First-principles data

gaseous ScMe2, name: dimethylscandium
functional: binary-encounter-Bethe (BEB) theory on Hartree-Fock orbitals with an ωB97M-V threshold
remark: not checked against measurements; Hartree-Fock's electronic state may differ from DFT's
total electron-impact ionization cross section at 8 eV: 0.518 Å²
total electron-impact ionization cross section at 10 eV: 1.02 Å²
total electron-impact ionization cross section at 12 eV: 1.84 Å²
total electron-impact ionization cross section at 15 eV: 3.19 Å²
total electron-impact ionization cross section at 20 eV: 5.74 Å²
total electron-impact ionization cross section at 30 eV: 8.74 Å²

rutile TiO2 supercell (8 formula units) with 1 Al and 1 Ta substituting for Ti atoms, coherent (110) epitaxy on MoO2, most stable of the configurations tested, Cm, axes in the ideal rutile setting with a ≤ b
functional: PBEsol on r²SCAN+rVV10 geometries
remark: this method missed its lab check; for one orientation of the dopants
optical permittivity along a: 5.97
optical permittivity along b: 5.97
optical permittivity along c: 7.23

single Mn atom on S-deficient freestanding monolayer 1T-ZrS2, one S atom removed from the top surface, at the top of the penetration barrier
functional: r²SCAN+rVV10
height above the sheet's mid-plane: 0.99 Å
Bader charge of Mn: 0.76 e
shortest Mn-S distance: 2.33 Å
shortest Mn-Zr distance: 2.80 Å
deformation energy of the sheet: 2.18 eV

gas-phase ion-pair formation e⁻ + Ru(C4H6)(CO)2 → Ru(CO)2⁻ + 1,3-C4H6⁺ + e⁻, ligand: butadiene
functional: B2GP-PLYP-D3(BJ)//ωB97X-D3(BJ)
remark: not checked against measurements
thermochemical threshold energy at 0 K: 10.22 eV

silylation channel of the gas-phase AlH(CH3)2 + SiH4 reaction leading to Al(SiH3)(CH3)2 + H2
functional: transition-state theory with Eckart tunneling on ωB97M-V//ωB97X-D3(BJ)
remark: not checked against measurements
log10 of the rate constant in cm³ molecule⁻¹ s⁻¹ (100 °C, high-pressure limit): -28.4
log10 of the rate constant in cm³ molecule⁻¹ s⁻¹ (200 °C, high-pressure limit): -25.2
log10 of the rate constant in cm³ molecule⁻¹ s⁻¹ (300 °C, high-pressure limit): -23.0
log10 of the rate constant in cm³ molecule⁻¹ s⁻¹ (400 °C, high-pressure limit): -21.5

amorphous mixed oxide of indium, gallium and zinc in the atomic proportions 2:2:1, O atom (bonded to 3 Ga; 2.38 Å from the defect) at interstitial H (charge -1; as H on metal; nearest metals Ga at 1.7 Å, Zn at 1.8 Å, Zn at 2.7 Å, Ga at 3.0 Å and Ga at 3.1 Å)
functional: r2SCAN
remark: not checked against measurements; a learned potential made the glass; usually not the lowest form at this charge; without the cell's charged background, about 0.2 eV higher per unit of positive charge; with the core hole its sign may differ
initial-state O 1s binding-energy shift (relative to its element's mean in the defect-free film): -0.24 eV
initial-state O 1s binding-energy shift (relative to the same atom without the defect): -0.47 eV

AlN:B (8.33 cat%), layered hexagonal structure with the layers fixed flat, Al44B4N48 SQS supercell, one configuration, coherent with wurtzite (0001) at +3% biaxial strain
functional: r²SCAN+rVV10
remark: not checked against measurements
energy relative to the wurtzite film: 233.7 meV per formula unit

free pair of neutral boron and titanium atoms, lowest-energy state found, zero impact parameter, as a function of c.m. collision energy
functional: scalar-relativistic Hartree-Fock
remark: not checked against measurements
distance of closest approach (at 3 eV): 1.521 Å
distance of closest approach (at 10 eV): 1.188 Å
distance of closest approach (at 30 eV): 0.934 Å
distance of closest approach (at 100 eV): 0.706 Å
distance of closest approach (at 300 eV): 0.4987 Å
distance of closest approach (at 1000 eV): 0.3071 Å